First-principles data

Q: What does r2SCAN give for CaLaPt10 (Pmmm)?
A: The first-neighbor distance r(Pt–Pt) is 2.68 Å, the nearest-neighbour Ca–Pt distance is 3.08 Å and the nearest-neighbour La–Pt distance is 3.12 Å.

Task: estimate the r2SCAN result for ScMg4Ag (P4/mmm, no. 123).
Answer: nearest-neighbour Mg–Ag distance 2.85 Å, first-neighbor distance r(Mg–Mg) 3.10 Å and nearest-neighbour Sc–Mg distance 3.17 Å

Q: What does r2SCAN+rVV10 give for C5H10N2O6 (P21)?
A: The nearest-neighbour H–O distance is 0.99 Å, the nearest-neighbour H–N distance is 1.01 Å, the nearest-neighbour C–H distance is 1.09 Å and the nearest-neighbour C–O distance is 1.22 Å.

Q: What does r2SCAN give for Sr8MgGa2 (C2/m)?
A: The nearest-neighbour Sr–Ga distance is 3.32 Å and the nearest-neighbour Sr–Mg distance is 3.71 Å.

Task: estimate the r2SCAN+U+rVV10 result for TiV2Cl6 (C2/m, no. 12).
Answer: nearest-neighbour V–Cl distance 2.49 Å and nearest-neighbour Ti–Cl distance 2.54 Å

Task: estimate the r2SCAN+rVV10 result for KNaNpCl6 (P-31c).
Answer: nearest-neighbour Np–Cl distance 2.61 Å, nearest-neighbour Na–Cl distance 2.77 Å and nearest-neighbour K–Cl distance 3.09 Å

Task: estimate the r2SCAN result for PrZnGa (P63/mmc).
Answer: nearest-neighbour Zn–Ga distance 2.57 Å and nearest-neighbour Pr–Zn distance 3.23 Å

Q: What does r2SCAN+rVV10 give for Rb2Ce2MnSe6 (C2/m, no. 12)?
A: The nearest-neighbour Mn–Se distance is 2.75 Å, the nearest-neighbour Ce–Se distance is 2.85 Å and the nearest-neighbour Rb–Se distance is 3.42 Å.

Q: What does r2SCAN+rVV10 give for Hg2TaF6 (Cmmm)?
A: The nearest-neighbour Ta–F distance is 1.90 Å and the first-neighbor distance r(Hg–Hg) is 2.72 Å.

Task: estimate the r2SCAN result for Mg4PdPt (C2/m, no. 12).
Answer: nearest-neighbour Mg–Pt distance 2.71 Å and nearest-neighbour Mg–Pd distance 2.73 Å

Q: What does r2SCAN give for BaLa5In4 (P4/mmm, no. 123)?
A: The nearest-neighbour La–In distance is 3.35 Å and the first-neighbor distance r(Ba–Ba) is 3.96 Å.

Task: estimate the r2SCAN result for LiNb(PO4)2 (C2/m, no. 12).
Answer: nearest-neighbour P–O distance 1.48 Å, nearest-neighbour Li–O distance 1.78 Å and nearest-neighbour Nb–O distance 1.94 Å

Task: estimate the r2SCAN result for CaCu6Zn6 (Immm, no. 71).
Answer: first-neighbor distance r(Cu–Cu) 2.44 Å, nearest-neighbour Cu–Zn distance 2.49 Å, first-neighbor distance r(Zn–Zn) 2.58 Å and nearest-neighbour Ca–Zn distance 2.98 Å

Task: estimate the r2SCAN result for MgCu4Si2 (R-3m, no. 166).
Answer: nearest-neighbour Cu–Si distance 2.34 Å and nearest-neighbour Mg–Cu distance 2.70 Å

Task: estimate the r2SCAN result for Fe5CoRh2 (I4/mmm).
Answer: nearest-neighbour Fe–Co distance 2.49 Å, first-neighbor distance r(Fe–Fe) 2.49 Å and nearest-neighbour Fe–Rh distance 2.57 Å

Task: estimate the r2SCAN result for Zr2WB6 (P6/mmm, no. 191).
Answer: first-neighbor distance r(B–B) 1.76 Å, nearest-neighbour W–B distance 2.48 Å and nearest-neighbour Zr–B distance 2.51 Å

Task: estimate the r2SCAN result for CaAl3 (P63/mmc, no. 194).
Answer: first-neighbor distance r(Al–Al) 2.72 Å and nearest-neighbour Ca–Al distance 3.23 Å

Task: estimate the r2SCAN result for ZrAuZn3 (P21/m, no. 11).
Answer: first-neighbor distance r(Zn–Zn) 2.52 Å, nearest-neighbour Au–Zn distance 2.63 Å and nearest-neighbour Zr–Zn distance 2.79 Å

Task: estimate the r2SCAN+rVV10 result for K3Ce3CrS8 (R-3m, no. 166).
Answer: nearest-neighbour Cr–S distance 2.52 Å, nearest-neighbour Ce–S distance 2.80 Å and nearest-neighbour K–S distance 3.15 Å

Q: What does r2SCAN+U give for Ca2Fe2O7 (Fd-3m, no. 227)?
A: The nearest-neighbour Fe–O distance is 1.89 Å and the nearest-neighbour Ca–O distance is 2.15 Å.

Task: estimate the r2SCAN+rVV10 result for RaSeS2 (P-421m, no. 113).
Answer: nearest-neighbour Se–S distance 2.23 Å and nearest-neighbour Ra–S distance 3.33 Å

Q: What does r2SCAN+U give for Rb4Np3O10 (I4/mmm, no. 139)?
A: The nearest-neighbour Np–O distance is 1.91 Å and the nearest-neighbour Rb–O distance is 2.92 Å.

Q: What does r2SCAN give for Mg16CuAl12 (Cm)?
A: The nearest-neighbour Cu–Al distance is 2.56 Å, the first-neighbor distance r(Al–Al) is 2.65 Å, the nearest-neighbour Mg–Cu distance is 2.80 Å, the nearest-neighbour Mg–Al distance is 2.83 Å and the first-neighbor distance r(Mg–Mg) is 2.99 Å.

Q: What does r2SCAN give for TlBi2NbO6 (R3, no. 146)?
A: The nearest-neighbour Nb–O distance is 1.97 Å, the nearest-neighbour Bi–O distance is 2.11 Å and the nearest-neighbour Tl–O distance is 2.66 Å.